Simulation summary

Calculations on Ga₃N₃OZn [P1, no. 1] with DFT (r2SCAN) yield an optical permittivity ε_opt of 5.18, a frequency of the lowest-lying optic mode at the zone centre of 95 cm^-1, a frequency of the highest optical mode at the Γ point (LO–TO splitting included) of 738 cm^-1 and an average polar-mode frequency ⟨ω⟩ of 445 cm^-1.